DFT results

We ran r2SCAN+rVV10 on a free-standing (110) slab of tetragonal (P42/nmc) ZrO$_2$ with 4 cation layers (Miller indices refer to a 3.6 × 3.6 × 5.2 Å cell, 2 O per 26 Å² cell on each surface replaced by 2 F each) (remark: not checked against measurements; the film left that phase as it relaxed, and what it became depends on the search) and found that its cation sublattice layer spacing L1–L2 (L1 at the surface, both faces averaged) is 2.835 Å and its cation sublattice layer spacing L2–L3 (L1 at the surface, both faces averaged) is 2.348 Å.